DFT results

| crystal | system | functional | remark | result |
|---|---|---|---|---|
| organosilicate glass (SiCOH) with one methyl group to three Si (modelled as Si30C10O55H30) | one CH4 molecule, at one cell's lowest site, centred 2.55 Å from the nearest atom of the undisturbed glass, closest contact H to H 2.41 Å, at rest | r2SCAN+rVV10 | the glass is a bond-switching model | harmonic wavenumber ν̃ of the highest-frequency guest mode in a rigid glass matrix 3140 cm^-1; harmonic vibrational frequency of the guest's 2nd highest mode with the glass atoms frozen 3140 cm^-1; 3rd highest harmonic vibrational wavenumber of the guest in the rigid glass 3130 cm^-1; 4th highest harmonic vibrational wavenumber of the guest in the rigid glass 3010 cm^-1; 5th highest harmonic vibrational wavenumber of the guest in the rigid glass 1540 cm^-1; 6th highest harmonic vibrational wavenumber of the guest in the rigid glass 1540 cm^-1 |
| densified amorphous SiO2 | one NH3 molecule, at one cell's lowest site, centred 2.07 Å from the nearest atom of the undisturbed glass, closest contact H to O 1.91 Å, at rest | r2SCAN+rVV10 | the glass is a bond-switching model | 7th highest harmonic vibrational wavenumber of the guest in the rigid glass 870 cm^-1; 8th highest harmonic vibrational wavenumber of the guest in the rigid glass 840 cm^-1; 9th highest harmonic vibrational wavenumber of the guest in the rigid glass 490 cm^-1; 10th highest harmonic vibrational wavenumber of the guest in the rigid glass 330 cm^-1; 11th highest harmonic vibrational wavenumber of the guest in the rigid glass 300 cm^-1; 12th highest harmonic vibrational wavenumber of the guest in the rigid glass 190 cm^-1 |
| Si27C18O45H54 supercell representing low-k OSG (SiCOH) with 2 terminal methyls per 3 Si | one NO molecule, at the top of the barrier in one periodic cell's bottleneck, closest contact 2.51 Å between O of the gas and H of the glass, opening centred 1.74 Å from the nearest atom of the undisturbed structure | r2SCAN+rVV10 | the glass is a bond-switching model; the search can miss sites where the gas takes an electron or reacts; what the saddle joins is unconfirmed; the top is approximate, as no saddle converged | harmonic wavenumber ν̃ of the highest-frequency guest mode in a rigid glass matrix 1970 cm^-1; harmonic vibrational frequency of the guest's 2nd highest mode with the glass atoms frozen 120 cm^-1; 3rd highest harmonic vibrational wavenumber of the guest in the rigid glass 110 cm^-1; 4th highest harmonic vibrational wavenumber of the guest in the rigid glass 80 cm^-1; 5th highest harmonic vibrational wavenumber of the guest in the rigid glass 50 cm^-1 |
| a-SiOC (9 at.% C, H-free, Si42C10O64 supercell) | one NH3 molecule, at the transition state in the bottleneck of one simulation cell, within a ring of 9 Si and 9 O, centered 2.38 Å from the nearest atom of the unperturbed glass, shortest contact H···O 2.22 Å | r2SCAN+rVV10 | the glass is a bond-switching model; for the intact gas, which may also react with the glass | 7th highest harmonic vibrational wavenumber of the guest in the rigid glass 420 cm^-1; 8th highest harmonic vibrational wavenumber of the guest in the rigid glass 360 cm^-1; 9th highest harmonic vibrational wavenumber of the guest in the rigid glass 280 cm^-1; 10th highest harmonic vibrational wavenumber of the guest in the rigid glass 210 cm^-1; 11th highest harmonic vibrational wavenumber of the guest in the rigid glass 150 cm^-1 |